First-principles data

Calculations on Nb on Zr's site next to interstitial H in monoclinic ZrO2 (P21/c) (charge +1, spin 1/2, about C1 symmetry, nucleus: Zr with 7 O at 2.05 to 2.26 Å, 3.54 Å from the atom with the most spin) with r²SCAN on HSE06 geometries (remark: hardly checked against measurements for such a metal; the isotropic part is numerically unsure by about 3 MHz; the isotropic part lacks core polarization; in a test radical the isotropic part was over 25% off the all-electron value) yield an isotropic ⁹¹Zr hyperfine coupling a of -5.33 MHz.

Calculations on Y on Hf's site next to a vacancy of O in HfZrO4 (Pc) (polar orthorhombic phase, Hf and Zr in alternate (001) planes, charge 0, spin 1/2, on the O site with 2 Hf and 1 Zr at a mean 2.11 Å, about C1 symmetry, nucleus: Zr with 6 O at 2.03 to 2.22 Å, with the most spin) with r²SCAN on HSE06 geometries (remark: the isotropic part is numerically unsure by about 3 MHz; the isotropic part lacks core polarization; in a test radical the isotropic part was over 25% off the all-electron value) yield an isotropic ⁹¹Zr hyperfine coupling a of -80.7 MHz.